* ErNiB4 (Pbam): r2SCAN g(E_F) 0.28 per eV per atom
* Li23Sr6 (No. 225): r2SCAN g(E_F) 0.62 per eV per atom
* Sc3AuO (No. 140): r2SCAN g(E_F) 0.25 per eV per atom
* LaPd8Al4 (No. 139): r2SCAN g(E_F) 0.44 per eV per atom
* Ba2PdAg (Fm-3m): r2SCAN g(E_F) 0.50 per eV per atom
* BaRu2O8 (No. 12): r2SCAN g(E_F) 0.57 per eV per atom
* Nb5Pt4Au (No. 123): r2SCAN g(E_F) 0.58 per eV per atom
* V2Mn21C6 (No. 1): r2SCAN g(E_F) 0.49 per eV per atom
* ScTa5Ru6 (Cmmm): r2SCAN g(E_F) 0.81 per eV per atom
* Y2CoNiAl4 (No. 38): r2SCAN g(E_F) 0.61 per eV per atom
* Sr2Rh9B6 (P6/mmm): r2SCAN g(E_F) 0.22 per eV per atom
* Ag4InAl2 (No. 156): r2SCAN g(E_F) 0.27 per eV per atom
* MnAuZn4 (No. 191): r2SCAN g(E_F) 0.25 per eV per atom
* Ti4C2BiSb (No. 187): r2SCAN g(E_F) 0.70 per eV per atom
* WFeRuZn (No. 216): r2SCAN g(E_F) 0.56 per eV per atom
* Nb4CoAs (P4/mcc): r2SCAN g(E_F) 0.54 per eV per atom
* LaMg6Ag6 (No. 71): r2SCAN g(E_F) 0.52 per eV per atom
* Y2PdAgGa4 (Amm2): r2SCAN g(E_F) 0.26 per eV per atom
* Ba2Pd6GeSb (No. 12): r2SCAN g(E_F) 0.42 per eV per atom
* La5Bi2O12 (No. 12): r2SCAN g(E_F) 0.12 per eV per atom
* Y2Pt2Cu (No. 71): r2SCAN g(E_F) 0.45 per eV per atom
* Ca3Ga2Si2 (No. 12): r2SCAN g(E_F) 0.34 per eV per atom
* Sr2PdCu4Ga3 (No. 115): r2SCAN g(E_F) 0.43 per eV per atom
* brezinaite (Cr3S4): r2SCAN g(E_F) 0.19 per eV per atom
* La3Ni7Zn2 (R-3m): r2SCAN g(E_F) 0.58 per eV per atom
* Pd9SnSb2 (No. 123): r2SCAN g(E_F) 0.55 per eV per atom
* Ti2Fe2IrPtAl2 (No. 115): r2SCAN g(E_F) 0.23 per eV per atom
* LaPd2Sn2 (No. 129): r2SCAN g(E_F) 0.53 per eV per atom
* Hf3Rh2Pd (No. 65): r2SCAN g(E_F) 0.86 per eV per atom
* SrPtZn2 (No. 166): r2SCAN g(E_F) 0.45 per eV per atom
* Sr2YPd4Sb3 (No. 115): r2SCAN g(E_F) 0.57 per eV per atom
* Ni8RuPt2 (No. 2): r2SCAN g(E_F) 0.99 per eV per atom